Computed values

We ran DFT-PBE on FeReAs in P-62m (on the lattice of MnFeAs) and found that its mean distance to the nearest neighbour is 2.398 Å and its mean distance from the Re site to its 11 nearest neighbours is 2.665 Å.

We ran DFT-PBEsol on ordered Si₀.₇₅Ge₀.₂₅O₂ in P2 and found that its theoretical smallest direct gap is 4.278 eV.